crystal; symmetry; method; cell volume per atom [Å³/atom]
CaCu4Bi2 intermetallic; No. 166; MACE-MPA-0 (machine-learned potential); 20.1